Within WC, Ag6BiAsO8 in R3 (remark: doubtful: it includes the strain energy of another functional's geometry) is found to have an energy of mixing from Ag3AsO4 and Ag3BiO4 in the R3c structure of 44.16 meV/atom.